Simulation summary

[HSE06] wurtzite gallium(III) nitride, Ni dopant on a Ga site (NiGa), charge -1, spin 1, about C1 symmetry, nucleus: Ga with 4 N at 1.90 to 1.96 Å, 3.17 Å from the atom with the most spin (remark: the isotropic part lacks core polarization): ⁶⁹Ga isotropic hyperfine coupling = 12.0 MHz, anisotropic part (A∥ − a_iso)/2 of the ⁶⁹Ga hyperfine interaction = 0.97 MHz